Ti<sub>4</sub>PtZn in P4/mmm by GGA-PBEsol -> B<sub>0</sub> 144 GPa